OsRuFe2P8 (space group C2/m); DFT (PBEsol) (remark: doubtful); hole conductivity effective mass (directional harmonic mean) 0.645 m₀
FrCdCl3 (space group Pm-3m); DFT (PBEsol) (remark: doubtful); hole conductivity effective mass (directional harmonic mean) 0.579 m₀
BeZnS2 (space group Cm); r2SCAN+D3(BJ)-ATM; hole conductivity effective mass (directional harmonic mean) 0.500 m₀
Rb4AlGa3Si2Ge2 (space group Imm2); HSE06 hybrid DFT; hole conductivity effective mass (directional harmonic mean) 0.104 m₀; mixing energy relative to Rb2Ga2SiGe and Rb2Al2SiGe in the P-6m2 structure 1.737 meV/atom
kesterite copper cadmium germanium sulfide (space group I-4); DFT (PBEsol); hole conductivity effective mass (directional harmonic mean) 0.201 m₀; GH 29.53 GPa; VRH-averaged elastic modulus E 78.81 GPa; elastic stiffness c11 103.0 GPa; elastic stiffness c12 65.36 GPa; elastic stiffness c13 67.97 GPa
AgBSe2 (space group C2/c); DFT (PBEsol); hole conductivity effective mass (directional harmonic mean) 0.562 m₀; GH 14.80 GPa; VRH-averaged elastic modulus E 36.75 GPa; ω_max(Γ) of the simulation cell 714.1 cm⁻¹; VRH Poisson's ratio 0.241; speed of sound (longitudinal, polycrystalline) 2.799 km s⁻¹
Li2ZnSiTe4 (space group I-42m); r2SCAN meta-GGA; hole conductivity effective mass (directional harmonic mean) 0.856 m₀
Pt2Si2SO5 (space group Cm); r2SCAN+rVV10 (remark: doubtful); hole conductivity effective mass (directional harmonic mean) 0.708 m₀
Mg2SeTe (space group R-3m); DFT-LDA; hole conductivity effective mass (directional harmonic mean) 0.289 m₀
Al7P2AsSb4 (space group R3m); mBEEF; hole conductivity effective mass (directional harmonic mean) 0.281 m₀
CsAlTe2 (space group C2/c); r2SCAN+rVV10; hole conductivity effective mass (directional harmonic mean) 0.840 m₀
La2PbSnO6 (space group R-3); r2SCAN meta-GGA; hole conductivity effective mass (directional harmonic mean) 1.700 m₀; GH 42.52 GPa; VRH-averaged elastic modulus E 111.5 GPa; elastic stiffness c11 205.9 GPa; elastic stiffness c12 107.3 GPa
CaGeTe2 (space group P4/mmm); WC; hole conductivity effective mass (directional harmonic mean) 0.130 m₀
Cs2KRhCl6 (space group Fm-3m); r2SCAN meta-GGA; hole conductivity effective mass (directional harmonic mean) 3.972 m₀
Ga3AlSb2As2 (space group Pm); TASK; hole conductivity effective mass (directional harmonic mean) 0.178 m₀
In4BP3Sb2 (space group Cm); HSEsol; hole conductivity effective mass (directional harmonic mean) 0.146 m₀
CdAg2ZrS4 (space group I-4); DFT (PBEsol); hole conductivity effective mass (directional harmonic mean) 0.993 m₀
barium sulphate (space group I4_1/amd); EV93 (remark: doubtful); hole conductivity effective mass (directional harmonic mean) 5.868 m₀
Na2CaMgAs2 (space group P-4m2); HSE06 hybrid DFT (remark: doubtful); hole conductivity effective mass (directional harmonic mean) 2.156 m₀
NaAlS2 (space group R-3m); AM05 (remark: doubtful); hole conductivity effective mass (directional harmonic mean) 0.748 m₀
Cs3SbTe3 (space group R3m); MGGAC (remark: doubtful); hole conductivity effective mass (directional harmonic mean) 1.222 m₀
LiC2S2 (space group C2/m); vdW-DF3-opt1; hole conductivity effective mass (directional harmonic mean) 0.714 m₀
NaCdSb (space group P6_3/mmc); r2SCAN meta-GGA; hole conductivity effective mass (directional harmonic mean) 0.094 m₀
LiHfPdIn (space group F-43m); DFT (PBEsol); hole conductivity effective mass (directional harmonic mean) 0.536 m₀; GH 66.16 GPa; VRH-averaged elastic modulus E 167.9 GPa; elastic stiffness c11 171.8 GPa; elastic stiffness c12 96.08 GPa